Formula; Symmetry; Functional; Result
zirconium(III) iodide (ZrI3); R32; r2SCAN with spin-orbit coupling; "spin splitting at the valence edge in r2SCAN 8 meV; spin splitting at the conduction edge in r2SCAN 18 meV; valley splitting of the valence edge in r2SCAN 0.000 meV"
CsLa2I5; I4/mcm; r2SCAN with spin-orbit coupling; "spin splitting at the valence edge in r2SCAN 0.000 meV; Rashba coefficient of the valence edge in r2SCAN 0.00 eV Å; spin splitting at the conduction edge in r2SCAN 0.000 meV; Rashba coefficient of the conduction edge in r2SCAN 0.00 eV Å; valley splitting of the valence edge in r2SCAN 0.000 meV"
Cs2Be2PtSe4; Cmc2_1; r2SCAN with spin-orbit coupling; "spin splitting at the valence edge in r2SCAN 1 meV; spin splitting at the conduction edge in r2SCAN 5 meV; valley splitting of the valence edge in r2SCAN 0.000 meV"
K5Nb(CN)8; I-4; r2SCAN with spin-orbit coupling; "spin splitting at the valence edge in r2SCAN 0.000 meV; spin splitting at the conduction edge in r2SCAN 0.000 meV; Rashba coefficient of the conduction edge in r2SCAN 0.01 eV Å; valley splitting of the valence edge in r2SCAN 0.000 meV"
RbLu2TaO6; P21; r2SCAN with spin-orbit coupling; "spin splitting at the valence edge in r2SCAN 4 meV; Rashba coefficient of the valence edge in r2SCAN 0.04 eV Å; spin splitting at the conduction edge in r2SCAN 69 meV; valley splitting of the valence edge in r2SCAN 0.000 meV"
TaIrSn; F-43m; r2SCAN with spin-orbit coupling; "spin splitting at the valence edge in r2SCAN 65 meV; Rashba coefficient of the valence edge in r2SCAN 0.40 eV Å; spin splitting at the conduction edge in r2SCAN 0.000 meV; Rashba coefficient of the conduction edge in r2SCAN 0.00 eV Å; valley splitting of the valence edge in r2SCAN 0.000 meV"
calcium sulphate (CaSO4); I4_1/amd; r2SCAN with spin-orbit coupling; "spin splitting at the valence edge in r2SCAN 0.000 meV; Rashba coefficient of the valence edge in r2SCAN 0.00 eV Å; spin splitting at the conduction edge in r2SCAN 0.000 meV; Rashba coefficient of the conduction edge in r2SCAN 0.00 eV Å; valley splitting of the valence edge in r2SCAN 0.000 meV"
KAcPoTe; P-6m2; r2SCAN with spin-orbit coupling; "spin splitting at the valence edge in r2SCAN 0.000 meV; Rashba coefficient of the valence edge in r2SCAN 0.00 eV Å; spin splitting at the conduction edge in r2SCAN 0.000 meV; Rashba coefficient of the conduction edge in r2SCAN 0.05 eV Å; valley splitting of the valence edge in r2SCAN 0.000 meV"